Computed values

Compound	Symmetry	System	Theory	Remark	Result
Hf$_2$Zr$_2$Se$_7$Te	Pm, No. 6	-	r²SCAN+rVV10	doubtful: the gap is so narrow that the bands may be crossed or inverted	calculated band gap 0.13 eV
CaMg$_3$Se$_4$	Cm, No. 8	at 3 GPa	LDA	-	average volume per atom 23.9 Å³/atom
MgBe$_3$O$_4$	P6$_3$mc, No. 186	-	PET-OMAD-S (machine-learned potential)	-	shear modulus (VRH average) 89.37 GPa; Young's modulus (Voigt–Reuss–Hill average) 229.6 GPa; c$_{11}$ 277.3 GPa; c$_{12}$ 128.1 GPa; c$_{13}$ 115.0 GPa; c$_{33}$ 332.7 GPa
Sr$_2$Ca$_4$TeSe$_5$	C2, No. 5	+1.12% [100]/[010] shear strain	PBEsol	without LO-TO splitting	highest phonon wavenumber at q = 0 (without LO–TO splitting) 227 1/cm
ordered Mg$_{0.25}$Cd$_{0.75}$S	P$\bar{4}$3m, No. 215	ε$_{biax}$ = -1.6% in the (001) plane	HSE06	-	frequency of the lowest Γ-point optical mode (negative values denote imaginary frequencies) 57.02 1/cm
NiGeO3	R3c	on the lattice of NiSnO3	r2SCAN	-	frequency of the lowest Γ-point optical mode (negative values denote imaginary frequencies) 106.6 1/cm
Sr$_2$CaInO	P4/mmm, No. 123	-	MS-PBEl	-	average volume per atom 27.5 Å³/atom
TiNi$_5$	Cmmm, No. 65	-	r²SCAN+rVV10	-	average volume per atom 11.0 Å³/atom
CaAuSb	P6$_3$mc, No. 186	-	PBEsol	-	cell length a 4.650 Å; unit-cell parameter c 7.599 Å; mass per unit volume 8.373 g/cc; average nearest-neighbour interatomic distance 2.865 Å
Sc$_5$FePo$_6$	P$\bar{3}$1m, No. 162	-	r2SCAN	not the ground state	electronic DOS in a window of about ±0.4 eV centered on the Fermi energy 0.701 states/eV per atom; spin polarization around the Fermi energy -17.87 %; largest on-site spin moment 2.978 μB
KSnGaF$_6$	P312, No. 149	-	mBEEF	-	average volume per atom 16.2 Å³/atom
Al$_6$N$_5$As	P31m, No. 157	-	PBEsol	-	shear modulus (VRH average) 93.13 GPa; Young's modulus (Voigt–Reuss–Hill average) 235.4 GPa; c$_{11}$ 298.3 GPa; c$_{12}$ 114.6 GPa; c$_{13}$ 86.65 GPa
SrLu$_2$S$_2$H$_4$	I4/mmm, No. 139	ε_[100] = +0.5%, uniaxial	PBEsol	-	average volume per atom 14.1 Å³/atom
LaMn2Ga2	I4/mmm	-	r2SCAN	not the ground state	calculated band gap 0.00 eV
Cu$_2$Ga$_2$SeTe$_3$	C2, No. 5	-3.6% biaxial strain in (001), no Poisson relaxation	DD-r²SCANH	-	calculated min. direct gap 1.476 eV
V5Ni	P2/m	+0.5% biaxial strain in the (001) plane	PET-OMat-S (machine-learned potential)	-	strain energy 0.462 meV atom⁻¹; mean in-plane stress σ$_∥$ (positive = tensile) 1.139 GPa
MgIn$_2$HfO$_6$	R3, No. 146	ε_[11$\bar{2}$0] = -3%, uniaxial	HSE06	-	cell length a 5.398 Å; unit-cell parameter c 14.54 Å; mass per unit volume 7.340 g/cc; average nearest-neighbour interatomic distance 2.052 Å; shortest Mg nearest-neighbour distance 2.032 Å; maximum distance from Mg to its first-shell neighbors 2.256 Å
Cd$_2$Zn$_2$SeTe$_3$	P3m1, No. 156	-	r2SCAN	without LO-TO splitting	highest phonon wavenumber at q = 0 (without LO–TO splitting) 195 1/cm
MoNi	P4/mmm	-	RPA@r²SCAN	-	formation energy per atom 0.05 eV atom⁻¹
Cs2PdH6	Fm-3m	-	LDA	doubtful	hole eff. mass (directional harmonic avg.) 1.519 m_e
Zr$_3$S$_3$Se$_2$Te	P3m1, No. 156	ε$_{biax}$ = -0.8% in the (0001) plane	r²SCAN+D3(BJ)	-	strain perpendicular to the (0001) plane 0.412 %
Mg4CdSSe4	Imm2	-	PBEsol	-	hole eff. mass (directional harmonic avg.) 0.471 m_e; shear modulus (VRH average) 15.57 GPa; Young's modulus (Voigt–Reuss–Hill average) 42.37 GPa; VRH Poisson's ratio 0.360; longitudinal sound velocity v$_l$ (polycrystalline) 4.458 km/s
PtPd$_3$Mn$_4$	I4/mmm, No. 139	-	PBEsol	-	net magnetization 0.00 Bohr magnetons per atom
Zn$_3$Cd$_2$In$_2$S$_8$	F222, No. 22	-	PET-OMAD-S (machine-learned potential)	-	transverse wave speed c$_T$ in a polycrystalline solid 2.210 km/s; Debye temperature Θ$_D$ from the average sound velocity 260.4 K